First-principles data

crystal & symmetry & functional & mean Bader basin volume V$_{Bader}$ of K [Å³] & mean Bader basin volume V$_{Bader}$ of Al [Å³] & mean Bader basin volume V$_{Bader}$ of Bi [Å³] \\
\hline
Bi$_2$AlK$_3$ & Ibam, No. 72 & r²SCAN+rVV10 & 26.8 & 14.6 & 68.5 \\